DFT results

normal Si–Si bond carrying 2 additional Cl atoms close to the interface of Si(001) with nitrided SiO₂, 1.2 Å into the Si from interface 1; TASK (remark: one site in one model; a metastable level in HSE06; includes a wider rearrangement of the stack; the defect moves or rebonds away from this site; the same calculation in HSE06 missed its lab check); transition level above valence band of Si (+2/+1) 0.07 eV